PBEsol+D3(BJ) run on ordered InP0.6Sb0.4 [#44] finished: calculated band gap = 0.00 eV
PBEsol run on InBSb2 [P3m1], (11-20) surface, 8.1 Å film finished: ionisation energy = 4.43 eV
PBE0@PBE run on BaAg2S2 [#164], (11-20) slab, 4.3 Å thick layer finished: calculated minimum vertical band gap = 3.041 eV
RPBE run on YSn3 [#221], (111) slab, 8.0 Å thick layer (remark: doubtful: it includes the strain energy of another functional's geometry) finished: specific surface energy = 0.21 J/m^2
r2SCAN+D3(BJ) run on BaCdPF [#129], (100) slab, 10.9 Å thick layer finished: ionisation energy = 3.74 eV
r2SCAN+rVV10 run on Co2Cu [#10], (001) slab, 18.2 Å thick layer finished: E_vac − E_F = 5.03 eV
LDA run on WMoS3Se [#160], selenium-site arsenic, -1.5% biaxial strain in the (0001) plane (indexed on the ordered cell), 1 in 4 (remark: doubtful: it includes the strain energy of another functional's geometry) finished: substitution energy E_sub = 1.65 eV
MACE-MPA-0 (machine-learned potential) run on ordered InP0.25Sb0.75 [#38] finished: E_form = -0.12 eV atom⁻¹
PBE run on GaAl5 [#12], neutral aluminum vacancy (site 3 of 3), 36-atom supercell finished: DOS within ~0.4 eV of E_F = 0.397 states/eV per atom
PBE+D3 run on LiHg [#166], neutral lithium vacancy, 32-atom supercell finished: DOS within ~0.4 eV of E_F = 0.329 states/eV per atom
PBEsol run on cubic titanium hydride, titanium-site manganese, 1 out of 8 finished: substitution energy E_sub = 1.63 eV
r2SCANh run on ScGaO3 [#12], oxygen-site nitrogen (next to 1 Ga and 2 Sc), 16.7% N substitution (remark: doubtful) finished: calculated largest spacing between adjacent energy levels near the Fermi level = 1.766 eV
HSE03 run on palladium diantimonide (PdSb2) [#15], (001) slab, 6.0 Å thick layer (remark: doubtful: the step to a band edge, which was taken from another method's bands, may not hold here) finished: E_vac − E_F = 4.83 eV
PBEsol run on chromium disilicide (CrSi2) [#139], (110) slab, 8.7 Å thick layer (remark: doubtful) finished: DOS within ~0.2 eV of E_F = 0.725 states/eV per atom
rev-vdW-DF2 run on B1 scandium nitride (remark: doubtful: it includes the strain energy of another functional's geometry) finished: E_form = -2.20 eV atom⁻¹; vs measured: formation enthalpy -285 kJ/mol (298 K)
r²SCAN run on ordered Si0.5Ge0.5 [#6], silicon-site bismuth (site 3 of 6), 1 out of 12 finished: calculated largest spacing between adjacent energy levels near the Fermi level = 0.290 eV, calculated HOMO-LUMO energy gap ΔE_HL = 0.000 eV; vs measured: Si0.5Ge0.5 (alloy, amorphous): optical gap 1.45 eV (film, hydrogenated a-Si,Ge:H, about 50 at.% Ge, glow discharge, Tauc plot)